{"formula": "Cd3HgZnS5", "sg": "P1, triclinic", "case": "neutral Cd vacancy defect (Vac_Cd) (site 3 of 3), supercell size: 30 atoms, reference: pure elements", "xc": "r2SCAN+D3(BJ)+SOC", "remark": "doubtful: it includes the strain energy of another functional's geometry", "defect formation energy [eV]": 4.47}
{"formula": "A15 Ti3Ir", "sg": "Pm-3n, cubic", "case": "Ga-for-Ti substitution (Ga_Ti), on 1 of 24 sublattice sites", "xc": "hybrid DFT (HSE06)", "density of states within about 0.4 eV of the Fermi level [states/eV per atom]": 0.764}
{"formula": "CsRbLa2O4", "sg": "P-6m2, hexagonal", "xc": "r2SCAN+D4", "energy of formation [eV per atom]": -2.85}
{"formula": "YCu2Sb2S2O4", "sg": "I4/mmm, tetragonal", "case": "P-for-S substitution (P_S), on 1 of 8 sublattice sites", "xc": "HSE06+D3(BJ)", "density of states within about 0.4 eV of the Fermi level [states/eV per atom]": 0.158}
{"formula": "IrNi5", "sg": "P-62m, hexagonal", "xc": "DFT (PBEsol)", "lowest optical phonon at the zone centre (negative if imaginary) [cm⁻¹]": 133.6}
{"formula": "ordered Cd0.25Mg0.75Te", "sg": "Pmm2, orthorhombic", "xc": "DFT (PBEsol)", "mean electron mass [electron masses]": 0.15}
{"formula": "Co4PtNi3", "sg": "R3m, rhombohedral", "xc": "EAM (force field)", "bulk modulus [GPa]": 180}
{"formula": "Mg6Ir2Ag", "sg": "P-3m1", "case": "Al substituting for Mg (next to 4 Ir and 10 Mg), 1 in 24", "xc": "OFR2", "density of states within about 0.4 eV of the Fermi level [states/eV per atom]": 0.402}